First-principles data

Crystal & Space group & Theory & Remark & Formation energy from the elements [eV per atom] \\
\hline
tetragonal Sc4BAs2 & I4/mmm & optB88-vdW & - & -0.9 \\
monoclinic HfTiSe3Te & Cm & r2SCAN-L & doubtful: it includes the strain energy of another functional's geometry & -1.2 \\
tetragonal intermetallic TiMoPt4Ag2 & P-4m2 & OFR2 & doubtful: it includes the strain energy of another functional's geometry & -0.1 \\
triclinic PdS2F6 & P-1 & N12 & doubtful: it includes the strain energy of another functional's geometry & -1.2 \\
tetragonal Cs2Rb2Mg4Sb3As & I4mm & r2SCAN meta-GGA & - & -0.8 \\
tetragonal intermetallic TiTa3Nb2Ru6 & P4mm & SevenNet-l3i5 (machine-learned potential) & - & -0.4 \\
monoclinic La8P2Te4SeS & C2/m & HSE06 hybrid DFT & - & -2.0 \\
tetragonal intermetallic Zr5Ru4Co & P4/mmm & SevenNet-l3i5 (machine-learned potential) & - & -0.6 \\
tetragonal Pd9Ni2Se (palladium nickel selenide) & P4/mmm & r2SCAN meta-GGA & doubtful: it includes the strain energy of another functional's geometry & 0.0 \\
tetragonal intermetallic Ni5Li2Sn & I4/mmm & GGA-PBEsol & - & 0.0 \\
monoclinic C14H12F4At2N2 & P2_1/c & rVV10 & - & -0.3 \\
CaPt2Al & P4/mmm & HSE06 hybrid DFT & doubtful: it includes the strain energy of another functional's geometry & -1.0 \\
InAlPAs & P3m1 & revTPSS & - & -0.3 \\
monoclinic In2Ga2Te3Se3 & Cm & PET-OMat-S+D3(BJ) (machine-learned potential) & - & -0.4 \\
IrTi7 & I4/mmm & GGA-PBEsol & - & -0.2 \\
orthorhombic Ge2H6O2S & Cmcm & LAK & doubtful: it includes the strain energy of another functional's geometry & -0.2 \\
tetragonal intermetallic NbRhNi2 & P4/mmm & DFT-LDA & doubtful: it includes the strain energy of another functional's geometry & -0.4 \\
rhombohedral Cd2Hf7O16 (cadmium hafnium oxide) & R-3 & SOGGA & doubtful: it includes the strain energy of another functional's geometry & -3.1 \\
hexagonal Zr4GaCdC2 (zirconium gallium cadmium carbide) & P-6m2 & r2SCAN meta-GGA & - & -0.8 \\
tetragonal potassium pentafluoromanganate(III) (K2MnF5) & P4/mmm & GGA-PBEsol & not the ground state & -2.7 \\
CaYSe2 & P63/mmc & HSE06 hybrid DFT & doubtful: it includes the strain energy of another functional's geometry & -2.0 \\
trigonal Li2C2N2TeSe & P3m1 & r2SCAN meta-GGA & - & -0.3 \\
rhombohedral intermetallic Pd4In3 & R-3 & PET-OMAD-S (machine-learned potential) & - & -0.5 \\
tetragonal iron indium sulfide (FeIn2S4) & I-4 & PET-OMat-S (machine-learned potential) & - & -0.5 \\